DFT results

formula & space group & case & functional & remark & result \\
\hline
monoclinic Ga$_{3}$Y$_{7}$N$_{2}$ & P2/m & In-for-Ga substitution (In$_{Ga}$) (12-fold site), 1 in 6 & DFT-r2SCAN & - & cell parameter a 4.781 Å; unit-cell edge length b 4.633 Å; unit-cell parameter c 12.20 Å; average distance from the impurity site to the 12 nearest atoms 3.375 Å; relative variation of the volume per atom 0.988 % \\
tetragonal Al$_{2}$Mn$_{2}$YC & P4/mmm & neutral Mn-site vacancy (V$_{Mn}$), 24-atom cell, from the pure elements & DFT-HSE06 & doubtful: it includes the strain energy of another functional's geometry & E$_{f}$ -0.88 eV \\